Task: estimate the r2SCAN result for the point defect Al(W) in tungsten in Im-3m (108-site supercell).
Answer: net Bader charge of aluminum 1.58 e, nearest Al–W separation 2.77 Å, offset Δr(Al) from the lattice site 0.00 Å, nearest-neighbour coordination of aluminum 8, relaxation volume -1.7 Å^3 and hydrostatic component of the elastic dipole, Tr(P)/3 -3.5 eV

Task: estimate the r2SCAN on r2SCAN+rVV10 geometries result for a surface Al atom (bonded to 9 Al, and to Si of the adsorbate; 0.3 Å above the adsorbate-free surface's top heavy atom) beside intact adsorbed SiH2I2 on clean (111) surface of aluminum (coverage 0.91 per nm²).
Answer: Q_Bader of Al (ground state) 0.58 e and Al Bader charge (core-hole state, incl. hole charge) -0.95 e

Q: What does r2SCAN give for interstitial Al in amorphous GeS2 (charge +1, mean over cells' lowest sites) (remark: a learned potential made the glass; the guest binds to a flaw of the glass in some cells)?
A: The QB(Al) is 2.34 e and the M_tot is 0.0 μ_B.

Task: estimate the r2SCAN result for Cl on O's site next to Zn on Al's site in alpha-Al2O3 in R-3c (charge 0).
Answer: net Bader charge of one aluminum atom located 3.1 Å from the centre of the defect 2.50 e, O Bader charge (mean of 2 atoms, 3.4 Å from defect centre) -1.67 e, net Bader charge of one aluminum atom located 3.4 Å from the centre of the defect 2.52 e, net Bader charge of one oxygen atom located 3.7 Å from the centre of the defect -1.68 e, net Bader charge of one aluminum atom located 3.9 Å from the centre of the defect 2.52 e and net Bader charge of one oxygen atom located 3.9 Å from the centre of the defect -1.68 e

Task: estimate the r2SCAN result for interstitial Al in amorphous La2Hf2O7 (charge +1, mean over cells) (remark: a learned potential made the glass; charge or spin leaves the guest in some cells).
Answer: Bader charge of aluminum (Al) at the saddle point of the diffusion hop 1.69 e, transition-state total magnetic moment for migration 0.0 μ_B, distance between Al and the closest neighboring atom in the activated state of migration 1.71 Å and network deformation energy of the glass in the activated state of the diffusion hop 5.13 eV

Task: estimate the r2SCAN result for an added Al atom (bonded to 4 O at 1.72 to 1.83 Å; 3.0 Å into the amorphous SiO2 from the electrode's outer plane) at Al on Si's site (3.0 Å into the amorphous SiO2 from the electrode's outer plane) in a stack of amorphous SiO2 film with W(110) top and bottom electrodes and 1.8 × 10¹⁴ cm⁻² of extra oxygen (remark: one small model of the interface; the stack has a lower, rebuilt form; includes a wider rearrangement of the stack).
Answer: topological (Bader) charge of Al in the ground state 2.59 e and change in the atom's electron count on creating its core hole, for bands within about 1 eV of the Fermi level 0.04

Q: What does r2SCAN give for an Al atom (bonded to 3 O at 1.74 to 2.04 Å and 1 N at 1.89 Å; 2.0 Å into the amorphous Al2O3 from the electrode's outer plane) in a stack of amorphous Al2O3 capacitor with TaN(001) electrodes (remark: one small model of the interface; the stack has a lower, rebuilt form)?
A: The topological (Bader) charge of Al in the ground state is 2.49 e and the change in the atom's electron count on creating its core hole, for bands within about 1 eV of the Fermi level is 0.04.